First-principles data

According to r2SCAN, amorphous silicon aluminum boron oxynitride (Al/(Si+Al+B) = 0.26, B/(Si+Al+B) = 0.06, N/(N+O) = 0.18) (remark: a learned potential made the glass) has a zero-frequency dielectric constant of 5.83.
According to r2SCAN, amorphous Si0.67P0.2Zr0.13O2.1 (remark: a learned potential made the glass) has a zero-frequency dielectric constant of 4.95.
According to r2SCAN, amorphous silicon aluminum oxynitride (Al/(Si+Al) = 0.17, N/(N+O) = 0.83) (remark: a learned potential made the glass) has a zero-frequency dielectric constant of 8.25.
At the r2SCAN+rVV10 level, amorphous Al0.63Zr0.3Mg0.07O1.615 (remark: a learned potential made the glass) shows a mass per unit volume of 4.004 g/cc, an E-modulus of 147 GPa, a mean cation coordination number of 5.14, an average bond distance of 1.941 Å and an energy of formation of -3.35 eV per atom.
At the HSE06 level, amorphous Sb23Te40Se37 (remark: a learned potential made the glass) shows a calculated bandgap energy with band tails omitted of 1.19 eV.
At the r2SCAN level, amorphous Ge0.39Sb0.12Se0.27S0.22 (remark: a learned potential made the glass) shows a zero-frequency dielectric constant of 21.0.
According to r2SCAN with HSE06's shift, amorphous In48Ga38Sn14 oxide (remark: a learned potential made the glass) has a refractive index at 633 nm of 2.047.
According to r2SCAN+rVV10, amorphous Sb0.4Te0.45S0.15 (remark: a learned potential made the glass) has a mass per unit volume of 5.490 g/cc, an E-modulus of 19.5 GPa, a ⟨CN⟩ of 2.57, an average bond distance of 2.805 Å and an energy of formation of -0.0481 eV per atom.
According to r2SCAN+rVV10, amorphous Ti0.59Ba0.41O1.59 (remark: a learned potential made the glass) has a mass per unit volume of 4.595 g/cc, an E-modulus of 63.8 GPa, a mean cation coordination number of 6.25, an average bond distance of 2.361 Å and an energy of formation of -3.37 eV per atom.
At the r2SCAN level, amorphous Ge26Te38S18Se18 (remark: a learned potential made the glass) shows a zero-frequency dielectric constant of 13.1.
According to r2SCAN, Fe0.63Co0.19B0.18 glass (remark: a learned potential made the glass) has a mass per unit volume of 7.611 g/cc, a ⟨CN⟩ of 12.3, an average bond distance of 2.469 Å and an energy of formation of 0.0210 eV per atom.
According to r2SCAN+rVV10, amorphous Si-N-H (31 at.% N and 26 at.% H, balance Si, 2.495 g/cm3) (remark: a learned potential made the glass) has an E-modulus of 144 GPa, an average bond distance of 1.882 Å, an energy of formation of -0.513 eV per atom and a hydrostatic pressure of 2.9 GPa.